Crystal, Functional, Remark, Result
an adatom of Au on free-standing monolayer 2H-MoSe2, dielectric-dependent range-separated hybrid r2SCAN, -, preferred charge state when the Fermi level lies at the middle of the band gap 0.00 e; maximum stable defect charge q_max 1 e; minimum stable defect charge q_min -1 e
substitutional S on the Se site in freestanding 2H-WSe2 monolayer, r2SCAN+rVV10, -, preferred charge state when the Fermi level lies at the middle of the band gap 0.00 e
Bi substituting for N in free-standing single-layer h-BN, r2SCAN+rVV10, -, preferred charge state when the Fermi level lies at the middle of the band gap 0.00 e
substitutional Ni on the Mo site in freestanding 2H-MoTe2 monolayer, dielectric-dependent range-separated hybrid r2SCAN, -, preferred charge state when the Fermi level lies at the middle of the band gap 0.00 e; maximum stable defect charge q_max 1 e; minimum stable defect charge q_min -1 e
Se interstitial embedded within the layer of free-standing monolayer InSe, HSE06, -, preferred charge state when the Fermi level lies at the middle of the band gap 0.00 e; only stable charge state 0.00 e
vanadium on W's site in free-standing monolayer WSSe (Janus 2H), HSE06, -, preferred charge state when the Fermi level lies at the middle of the band gap -1 e; maximum stable defect charge q_max 0.00 e; minimum stable defect charge q_min -1 e
single Cs atom adsorbed on a suspended 2H-WS2 monolayer, dielectric-dependent range-separated hybrid r2SCAN, a further charge may be stable, preferred charge state when the Fermi level lies at the middle of the band gap 1 e; maximum stable defect charge q_max 1 e; minimum stable defect charge q_min 0.00 e
in-plane S divacancy in free-standing monolayer 2H-MoS2, rev-vdW-DF2, -, preferred charge state when the Fermi level lies at the middle of the band gap 0.00 e